Calculated properties

Formula; Space group; Method; Spin Hall conductivity (HSE06) [ħ/e S/cm]; Unconventional spin Hall conductivity (HSE06, spin polarisation along the spin flow) [ħ/e S/cm]
Ir5Y6; Immm, #71; HSE06, intrinsic part, bands filled at 300 K; 241; 230
B2 AlNi; -; HSE06, intrinsic part, bands filled at 300 K; 137; 0
B2 RhAl; Pm-3m; HSE06, intrinsic part, bands filled at 300 K; 32; 0
B2 RhSc; Pm-3m, #221; HSE06, intrinsic part, bands filled at 300 K; -140; 0
CsCl-type PdMg; Pm-3m, #221; HSE06, intrinsic part, bands filled at 300 K; 2; 0
Ca3YPt4; Pm; HSE06, intrinsic part, bands filled at 300 K; 136; 254
TaAl2; I41/amd; HSE06, intrinsic part, bands filled at 300 K; 69; 22
Hf3SiN; Cmcm, #63; HSE06, intrinsic part, bands filled at 300 K; -594; 167